DFT results

DFT (LDA) predicts that a neutral missing In atom (site 4 of 4) in AsIn$_{4}$P$_{3}$ (P3m1, No. 156) (32-atom cell, from the pure elements) (remark: doubtful: it includes the strain energy of another functional's geometry) has a formation energy E$_{f}$ of 4.09 eV. DFT-r2SCAN gives Li at the Ta position in ditantalum silicide (I4/mcm, No. 140) (1 in 16) a lattice parameter a of 6.165 Å, a cell length c of 5.029 Å, a mean distance between the dopant and its 15 nearest neighbours of 3.002 Å and a change in average atomic volume of -0.512 %. r2SCAN+SOC predicts that a (001)-oriented CaGe$_{2}$Pt$_{4}$ surface (P4$_{2}$/mnm, No. 136) (5.9 Å film) has an average DOS within approximately ±0.2 eV of the Fermi level of 0.374 states/eV per atom. r2SCAN+rVV10 predicts that a neutral Al vacancy (site 2 of 4) in Ga4Al4Se7S (P3m1) (48-atom cell) (remark: doubtful: the moment doesn't fit the electron count, so bands are partly filled on this k-mesh) has a net spin magnetic moment per cell of 0.625 μB and a highest spin moment of any atom of 0.040 μB.